SrNi4P2 (P42/mnm) / r2SCAN / a: 7.350 angstrom / unit cell dimension c: 3.498 angstrom / density: 6.755 g/cc / mean distance to the closest neighbouring atom: 2.372 angstrom / shortest interatomic contact: 2.291 angstrom